{"formula": "ilmenite-type calcium metaplumbate", "sg": "R-3", "xc": "HSE", "calculated bandgap energy [eV]": 2.95}
{"formula": "monoclinic lanthanum orthotantalate", "sg": "C2/c", "xc": "DD-RSH-CAM", "calculated bandgap energy [eV]": 7.01}
{"formula": "orthorhombic WSi5C6", "sg": "C222", "xc": "GFN1-xTB (tight binding)", "Debye temperature derived from elastic moduli [K]": 614.4}
{"formula": "Ba3Sr3P3ICl2", "sg": "Cm", "case": "-1.2% biaxial strain in the (001) plane", "xc": "HSE", "calculated smallest valence-to-conduction band gap at the same k-point [eV]": 2.139, "E_strained − E_unstrained [meV/atom]": 1.958, "average in-plane stress (tensile positive) [GPa]": -0.762}
{"formula": "monoclinic calcium orthosilicate", "sg": "P21/m", "xc": "B1WC", "calculated bandgap energy [eV]": 5.74}
{"formula": "cubic IrRhZnAl intermetallic", "sg": "F-43m", "xc": "HSEsol+SOC", "remark": "without LO-TO splitting", "highest optical phonon frequency at Γ [1/cm]": 321}
{"formula": "rhombohedral Sc2InS (scandium indium sulfide)", "sg": "R-3m", "xc": "PET-OMat-S (machine-learned potential)", "lowest ω_opt(Γ) (< 0 if imaginary) [1/cm]": 97.04}
{"formula": "rhombohedral ordered AlP0.2Sb0.8", "sg": "R3m", "xc": "GGA-PBEsol", "lowest ω_opt(Γ) (< 0 if imaginary) [1/cm]": 37.68, "lattice thermal conductivity at 300 K, averaged over x, y and z [W/(m K)]": 19.11, "300 K lattice thermal conductivity (LTC) transverse to the c axis [W/(m K)]": 20.86, "isotopically pure lattice thermal conductivity κ_pure at 300 K, averaged over x, y and z [W/(m K)]": 19.36}
{"formula": "cristobalite-type boron arsenate", "sg": "I-4", "case": "ε_biax = -2.4% in the (110) plane", "xc": "GGA-PBEsol", "remark": "without LO-TO splitting", "highest optical phonon frequency at Γ [1/cm]": 942}
{"formula": "monoclinic MgCu2SiSTe3", "sg": "Cm", "xc": "DD-r2SCANH", "calculated smallest valence-to-conduction band gap at the same k-point [eV]": 1.927}
{"formula": "rhombohedral ordered Sr0.5Ca0.5Br", "sg": "R-3m", "case": "uniaxially strained by +3% along [1-100]", "xc": "vdW-DF2", "DOS within ~0.2 eV of EF [states/eV per atom]": 0.623, "avg. Fermi velocity vF [10⁵ m/s]": 3.336, "E_strained − E_unstrained [meV/atom]": 1.421, "applied uniaxial stress (σ > 0 for tension) [GPa]": 0.400}
{"formula": "LuTlSe2", "sg": "R-3m", "xc": "PET-OMAD-S (machine-learned potential)", "bulk modulus [GPa]": 41}
{"formula": "Cd2HgSeTe2", "sg": "Imm2", "xc": "HISS", "cell volume per atom [Å^3/atom]": 32.6}
{"formula": "tetragonal YScO2S", "sg": "P4mm", "xc": "GGA-PBEsol", "calculated bandgap energy [eV]": 3.08}
{"formula": "tetragonal Sr4ZnO5 (strontium zinc oxide)", "sg": "I4", "xc": "GGA-PBEsol", "enthalpy of formation [eV per atom]": -2.44}
{"formula": "tetragonal BaNi2Si2N", "sg": "I4/mmm", "xc": "WC", "enthalpy of formation [eV per atom]": -0.74}